First-principles data

Task: estimate the CCSD(T)-corrected RPA+rSE//r2SCAN+rVV10 result for H2O adsorbed on Si(111), with one F on each top Si atom (coverage 0.87 per nm², intact) (remark: not checked against measurements; an idealized termination).
Answer: electronic adsorption energy ΔE$_{ads}$, exothermic negative -0.20 eV

Task: estimate the HSE06-D3//r2SCAN+rVV10 result for dicobalt hexacarbonyl tert-butylacetylene adsorbed on amorphous Al2O3 with 7.2 OH per nm² (coverage 0.45 per nm², intact) (remark: not checked against measurements; one small patch, and a learned potential made the glass; the surface is metastable, as it has a lower form).
Answer: electronic adsorption energy ΔE$_{ads}$, exothermic negative -1.23 eV

Task: estimate the ωB97M-V//r2SCAN+rVV10 result for SiH2(NEt2)2 adsorbed on dried amorphous SiO2, with strained, exposed Si and 1.4 free OH per nm² (molecular adsorption, coverage 0.69 nm⁻²) (remark: the same calculation in r2SCAN+rVV10 missed its lab check; one small patch, and a learned potential made the glass; the surface is metastable, as it has a lower form; at best metastable, as a reacted form is lower in r2SCAN+rVV10).
Answer: electronic adsorption energy ΔE$_{ads}$, exothermic negative -1.92 eV

Q: What does HSE06-D3//r2SCAN+rVV10 give for PH$_3$ at the H-terminated 4H-SiC(0001) surface, one H atom per topmost Si (molecular adsorption, coverage 1.02 nm⁻²) (remark: not checked against measurements)?
A: The electronic adsorption energy ΔE$_{ads}$, exothermic negative is -0.20 eV.